Task: estimate the r2SCAN+rVV10 result for Ra2Ba2O7 (Pmma).
Answer: shear modulus μ 33 GPa and elastic modulus 84 GPa

Task: estimate the r2SCAN+rVV10 result for La4InTe3 (Pm-3m).
Answer: shear modulus μ 30 GPa and elastic modulus 75 GPa

Q: What does PBEsol give for Ga2Pd6B (Fm-3m)?
A: The shear modulus μ is 37 GPa and the elastic modulus is 104 GPa.

Task: estimate the r2SCAN+rVV10 result for TlHgInTe4 (I-4).
Answer: shear modulus μ 14 GPa and elastic modulus 36 GPa

Task: estimate the r2SCAN result for AlInSiS4 (I222).
Answer: shear modulus μ 13 GPa and elastic modulus 33 GPa

Task: estimate the r2SCAN+rVV10 result for Pt3Re (R-3m).
Answer: shear modulus μ 106 GPa and elastic modulus 285 GPa

Q: What does PBEsol give for WRh2O6 (P-31m)?
A: The shear modulus μ is 111 GPa and the elastic modulus is 292 GPa.

Q: What does r2SCAN+rVV10 give for ordered GeSe0.25S0.75 (P-1)?
A: The shear modulus μ is 22 GPa and the elastic modulus is 54 GPa.

Task: estimate the r2SCAN result for Rh3LiO6 (C2/m).
Answer: shear modulus μ 29 GPa and elastic modulus 78 GPa

Task: estimate the r2SCAN result for Rh4NbMg4Sc (Cmmm).
Answer: shear modulus μ 59 GPa and elastic modulus 147 GPa

Q: What does r2SCAN give for Zr(CO3)(OH)2 (P21)?
A: The shear modulus μ is 46 GPa and the elastic modulus is 118 GPa.

Task: estimate the r2SCAN+rVV10 result for Tl2S (Fd-3m).
Answer: shear modulus μ 9 GPa and elastic modulus 23 GPa

Task: estimate the r2SCAN result for Ta2Hf2Y3LaN10 (Pm).
Answer: shear modulus μ 107 GPa and elastic modulus 269 GPa

Task: estimate the r2SCAN result for CaBaNI (R3m).
Answer: shear modulus μ 22 GPa and elastic modulus 57 GPa

Task: estimate the r2SCAN+rVV10 result for CsCl-type RbBr.
Answer: shear modulus μ 12 GPa and elastic modulus 30 GPa
Experiment gives RbBr (Fm-3m) a shear modulus of 6.5 GPa (298 K, Hill average of single-crystal elastic constants, ultrasonic) and a Young's modulus of 17 GPa (polycrystal, 298 K).

Task: estimate the r2SCAN+rVV10 result for ordered Hf0.5Ti1.5N (Amm2).
Answer: shear modulus μ 113 GPa and elastic modulus 289 GPa